First-principles data

Ga2Al3NP4 (Cm), (010) surface, 5.6 Å film; HSE06@PBE; electron affinity: 4.60 eV